Task: estimate the DFT-r2SCAN result for Hf3AsN (Cmcm).
Answer: bulk modulus 183 GPa

Task: estimate the r²SCAN+rVV10 result for CaCs2Br4 (I4/mmm).
Answer: bulk modulus 18 GPa

Q: What does r²SCAN+rVV10 give for lithium borohydride monoammoniate (P2_12_12_1)?
A: The bulk modulus is 11 GPa.

Task: estimate the r²SCAN+rVV10 result for GaInMgSe4 (I-4).
Answer: bulk modulus 37 GPa

Task: estimate the DFT-r2SCAN result for VNi9Sn2 (P4/mmm).
Answer: bulk modulus 201 GPa

Q: What does DFT-r2SCAN give for Al3GaN4 (Pm)?
A: The bulk modulus is 207 GPa.

Q: What does DFT-r2SCAN give for NiV2S4 (C2/m)?
A: The bulk modulus is 81 GPa.

Q: What does DFT-r2SCAN give for Co8Ge (I4/mmm)?
A: The bulk modulus is 191 GPa.